Compound	Symmetry	Method	Formation energy from the elements [eV/atom]
tetragonal Al2NiRu2	I4mm, tetragonal	r²SCAN	-0.5
tetragonal CdHg2MgTe4	I-42m, tetragonal	r²SCAN	-0.5
orthorhombic As2B3InN2	Pmm2, orthorhombic	rev-vdW-DF2	0.4
tetragonal Hf2OsP2Pd	P-4m2, tetragonal	PET-OMat-S (machine-learned potential)	-0.6